At the r2SCAN ΔSCF on r2SCAN+rVV10 geometries level, a C atom (in C2H6GaO3; bonded to 2 H, O and Ga) of the adsorbed product of the step O-GaMe2* + O3 → O-GaMe(CH2-OOOH)* (earlier: GaMe3 binds at O-H and loses Me as CH4) on α-cristobalite SiO2(101) with 4.9 single silanols per nm² (coverage 0.61 per nm²) (remark: not checked against measurements; the product may have lower forms) shows an EB(C 1s) − EB(C 1s, C bonded to 3 H and Ga in gas-phase GaMe3) of 1.16 eV, an initial-state part of the C 1s shift (relative to C bonded to 3 H and Ga in gaseous GaMe3) of 1.96 eV and a final-state (screening) part of the C 1s shift (relative to C bonded to 3 H and Ga in gaseous GaMe3) of -0.80 eV. At the r2SCAN level, a Zn atom (bonded to 4 O; 2.56 Å from the defect) at an O vacancy holding two H (charge +2; as one H on metal and a hydroxyl; the missing O was bonded to 2 In, 1 Ga and 1 Zn; nearest metals Ga at 1.9 Å, Zn at 2.1 Å, In at 2.3 Å, In at 2.5 Å and Zn at 3.3 Å) in a-InGaZnO4 (cooling rate 3 K/ps) (remark: such values missed their lab check; a learned potential made the glass) shows an electric quadrupole interaction constant C_Q(⁶⁷Zn) of 9.4 MHz and a quadrupolar asymmetry parameter ηQ of 0.60. At the r2SCAN on HSE06 geometries level, a defect pair of a H interstitial defect and a vacant As site in GaAs (charge -1, spin 1/2, about C1 symmetry, nucleus: Ga with 4 As at 2.45 to 2.46 Å, 4.13 Å from the atom with the most spin) (remark: this charge is never the stable one; the isotropic part lacks core polarization; in a test radical the isotropic part was over 25% off the all-electron value) shows an A_iso(⁶⁹Ga) of 139 MHz and an axial hyperfine coupling constant b of ⁶⁹Ga (with A∥ = a + 2b) of 7.02 MHz. According to RPBE//r2SCAN+rVV10, the removal of one surface atom as SO(g) on monolayer MoS2 + 2.9 O/nm² adsorbed (1.40 nm² surface cell) (remark: not checked against measurements; an upper bound; this coverage is unstable against its neighbours, or a lower structure was missed) has a removal energy at the easiest site found, with any ligands taken from the surface of 2.53 eV. According to ωB97X-D3(BJ), gaseous GeH(GeH3)⁺ (doublet, cation of: (germyl)hydridogermanium) has a zero-point energy of 0.800 eV, a lowest normal-mode frequency (harmonic) of 94 1/cm and a highest ν_harm of 2279 1/cm. According to RPBE//rev-vdW-DF2, the loss of one O atom from adsorbed IrO(CH2CHCHCH2) to the Ir(211) surface, leaving Ir(CH2CHCHCH2)* and O* (remark: the barrier may be far too high, as the path may not begin at the reactant's lowest pose) has an Ea from the adsorbed reactant of 0.73 eV. According to ωB97X-D3(BJ), the gas-phase reaction Si(OCH3)3(CH2CH2CH3) + Si(CH3)(OSiH3)3 → Si(CH3)(OCH3)2(CH2CH2CH3) + Si(OCH3)(OSiH3)3 (second reactant: a molecular model of a methyl; surface modeled: a low-k organosilicate) has a r(Si–C) for the bond formed in the first product of 1.86 angstrom, a Mayer's bond order for the new silicon-carbon bond in the first-listed product of 1.17, a Hirshfeld stockholder charge on the first product's silicon atom of 0.47 e, a newly formed Si–O bond distance in product 2 of 1.62 angstrom, a Si–O Mayer bond order in the second product (new bond) of 1.24 and a Hirshfeld charge q(Si) at the reaction site of product 2 of 0.60 e. At the B2GP-PLYP-D3(BJ)//ωB97X-D3(BJ) level, the gas-phase dissociative electron attachment e⁻ + C6H5I → Ph⁻ + I (parent molecule: iodobenzene) (remark: not checked against measurements) shows a minimum energy thermochemically required for the reaction at 0 K of 1.84 eV. At the r2SCAN level, MoSi2-type TaNi2 (r²SCAN geometry) (remark: the lattice has imaginary phonons at 295 K in one or more functionals) shows a Fermi velocity averaged over the Fermi surface of 4.98 ×10⁵ m/s. According to LAK on r2SCAN geometries, an In atom (neighbours O at 2.05, 2.09, 2.14 and 2.20 Å; H at 1.85 Å; nearest metal In at 3.08 Å; 1.85 Å from the defect) at interstitial H (charge -1; as H on metal; nearest metals In at 1.9 Å, In at 2.1 Å, In at 2.9 Å, In at 3.0 Å and Zn at 3.4 Å) in amorphous phase of In-Ga-Zn-O with 4:1:1 cation stoichiometry (remark: such values missed their lab check, which had only other elements; a learned potential made the glass; usually not the lowest form at this charge) has a ¹¹⁵In NMR quadrupolar coupling parameter C_Q of 243 MHz and a quadrupolar asymmetry parameter ηQ of 0.37. According to r2SCAN+rVV10, Hf(MeCp)2Me(OMe) adsorbed on amorphous HfO2 with 6.7 OH per nm² (molecular adsorbate, areal density 0.42 nm⁻²) (remark: not checked against measurements; one small patch, and a learned potential made the glass) has an E_ads (negative for stable adsorption) of -1.51 eV. At the r2SCAN+rVV10//rev-vdW-DF2 level, the surface reaction Cu(cyclo[CH2CH2CHCHCH2CHCHCH])_ads → Cu_ads + cyclo[CH2CH2CHCHCH2CHCHCH]_ads on Cu(111) (remark: this method puts whole depositions too far uphill) shows a surface reaction energy ΔE, each adsorbate in its own cell of 0.41 eV. According to r2SCAN, migration of the O interstitial in cubic Ta (space group Im-3m) (at the top of the highest barrier on the 3D diffusion pathway, 4 Ta neighboring O) has a nearest O–Ta separation of 2.03 angstrom, a distance between the O atom and the closest Ta site of the perfect lattice of 1.85 angstrom and a site-to-site distance d for the O jump of 1.65 angstrom. According to LC-ωPBE-D3(BJ)/SMD//B3LYP-D4, H2PO4⁻-promoted hydrolytic scission of the Si–N bond of the Si3N4 model cluster Si(OH)3-NHSiH3 in water (3 extra explicit H2O, [etchant] = 1 M, associative pathway) (remark: this method missed its lab check) has a reactant-complex free energy at 25 °C, referenced to the free reactants of 8.2 kJ mol⁻¹, a Gibbs free energy of the first transition state (Si-O bond formation) relative to the separated reactants at 25 °C of 53.7 kJ mol⁻¹, a Gibbs energy change from the separated reactants to the first intermediate (adduct) at 25 °C of 36.4 kJ mol⁻¹, a G_rel of intermediate 2 (adduct, 25 °C, reference: reactants at infinite separation) of 18.4 kJ mol⁻¹, a ΔG(TS3, Si–N cleavage) vs. separated reactants at 25 °C of 35.7 kJ mol⁻¹ and a Gibbs energy ΔG of the post-reactive complex relative to the reactants at infinite separation (25 °C) of -27.8 kJ mol⁻¹. At the r2SCAN-D4//ωB97X-D3(BJ) level, gaseous Mn(OAc) (name: (acetato)manganese) (remark: not checked against measurements) shows a vertical ionization energy of 7.38 eV, an IP_ad of 7.12 eV, a vertical electron affinity of 0.55 eV, an EA (adiabatic) of 0.52 eV and an E(neutral) − E(anion) at the anion's equilibrium geometry of 0.95 eV. At the RPBE//rev-vdW-DF2 level, an adlayer of NH3 on Ni-terminated δ-Ni2Si(100) (axes b < a < c) (1.05 nm² cell) (remark: not checked against measurements) shows an average binding energy per adsorbate at 1.0 per nm², with negative meaning bound of -0.83 eV, an average binding energy per adsorbate at 1.9 per nm², with negative meaning bound of -0.74 eV, an average binding energy per adsorbate at 2.9 per nm², with negative meaning bound of -0.62 eV, an average binding energy per adsorbate at 3.8 per nm², with negative meaning bound of -0.50 eV, an average binding energy per adsorbate at 4.8 per nm², with negative meaning bound of -0.38 eV and an average binding energy per adsorbate at 5.7 per nm², with negative meaning bound of -0.28 eV.